Calculated properties

When ordered Mg0.5Hg0.5GaAlS3Se (space group P1, no. 1) is calculated with WC (remark: doubtful: it includes the strain energy of another functional's geometry), the energy of mixing from HgGaAlS3Se and MgGaAlS3Se in the P1 structure is -0.577 meV/atom.